First-principles data

| Crystal | Space group | Method | Result |
|---|---|---|---|
| W2Rh3Zn intermetallic | P4/mmm | r2SCAN | reflectance (450 nm) 59 %; reflectance (550 nm) 61 %; reflectance (633 nm) 61 %; reflectance (650 nm) 61 % |
| Na2Si3O7 | C2/c | r²SCAN shifted to the HSE06 gap | onset of direct absorption at 1 per μm 7.35 eV; calculated onset above band gap 0.53 eV; onset of direct absorption at 10 per μm 8.44 eV; direct absorption at 589 nm 0.00 per μm; efficiency of an ideal solar cell 0.5 μm thick by direct absorption 0.0 % |
| CuKCs4O2S | P4/mmm | r²SCAN+rVV10 | quadrupole coupling size (S) 2.97 MHz; highest NQR line (S) 1.48 MHz |
| Au2Zn | I4/mmm | r2SCAN | shear modulus 16.7 GPa; Young's modulus 48.1 GPa; Poisson ratio 0.44; density 15.6 g/cm³; hydrostatic bulk modulus 140 GPa; universal anisotropy index 14 |
| SnCuAg2Se3S | Cm | r²SCAN+rVV10 | states at the Fermi level per eV per atom of its element (Ag 4d) 0.33; states at the Fermi level per eV per atom of its element (Cu 3d) 0.72; states at the Fermi level per eV per atom of its element (Sn 5s) 0.012; states at the Fermi level per eV per atom of its element (Sn 5p) 0.039; states at the Fermi level per eV per atom of its element (Se 4p) 0.81; states at the Fermi level per eV per atom of its element (S 3p) 0.54 |
| BaSr2Ag3 intermetallic | P4/mmm | r2SCAN | interband ε2 (0.5 eV) 27; interband ε2 (0.75 eV) 7.4; interband ε2 (1 eV) 5.2; interband ε2 (1.25 eV) 5.3; interband ε2 (1.5 eV) 4.1; interband ε2 (2 eV) 8.3 |
| Sr2MnTaO6 (strontium manganese tantalum oxide) | C2/m | HSE06 | sizes of the largest moments within atomic spheres (Mn) 3.31 μB |
| LaZnAl2Si | I4mm | r2SCAN | elastic constant (C11) 121 GPa; elastic constant (C12) 60.8 GPa; elastic constant (C13) 68.4 GPa; elastic constant (C33) 127 GPa; elastic constant (C44) 57.5 GPa; elastic constant (C66) 58.0 GPa |